wurtzite InN in P63mc, C on N's site, neutral, 1 unpaired electron | r2SCAN (remark: rough, as its electronic state depends on the k-points) | nearest-neighbor C–In distance: 2.18 angstrom | separation of carbon from its 2nd nearest neighbouring indium atom: 2.18 angstrom | d(C–In) for the 3rd nearest In atom: 2.19 angstrom | d(C–In) for the 4th nearest In atom: 2.22 angstrom